Computed values

r2SCAN gives a Ga atom (with a share of the trapped electrons; neighbours O at 1.91, 1.92 and 1.95 Å; nearest metal In at 2.66 Å; 1.57 Å from the defect) at an O vacancy holding one H (charge -1; as H on metal; the missing O was bonded to 1 In and 2 Ga; nearest metals Ga at 1.6 Å, In at 1.7 Å, Ga at 2.2 Å, Ga at 3.3 Å and In at 3.4 Å) in amorphous In-Ga oxide (In:Ga = 1:5) (remark: such values missed their lab check; a learned potential made the glass; metals trap two of the electrons, and in HSE06 such forms are almost never as stable as charge +1; includes a lasting rearrangement of the glass; the sign means little, as η is near 1) a quadrupole interaction constant C_Q of the ⁷¹Ga nucleus of 22.6 MHz and an EFG tensor asymmetry of 0.99.

r2SCAN+rVV10 predicts that the reaction Al-O-H* + SiMe3(NMe2) → Al-O-SiMe3* + HNMe2 (next cycle's ligand exchange; following O-H* + AlMe3 → O-AlMe2* + CH4 and then O-AlMe2* + H2O → O-AlMe(OH)* + CH4 and then O-AlMe(OH)* + H2O → O-Al(OH)2* + CH4; the grafted Al is bonded to one O and one OH of the surface) on α-cristobalite SiO2(101) with 4.9 single silanols per nm² (1.63 nm² cell) (remark: not checked against measurements; the starting surface has a lower form) has a reaction energy from separated reactants to separated products of -0.87 eV, an E(separated products) − E(separated reactants) at the best site found of -0.99 eV, an E(adsorbed products before desorption) − E(separated reactants) of -1.10 eV and a gaseous product desorption energy of 0.23 eV.